Simulation summary

W (Im-3m), ordered alloy with Nb on 1 of 16 W sites, neutral W15Nb cell of symmetry Pm-3m, in tension along [100], other stresses relaxed
functional: DFT (r2SCAN)
remark: not checked against measurements; earlier instabilities weren't tested; too small to tell from the k-mesh's error
change in the ideal tensile strength from the pure host's: 0.8 %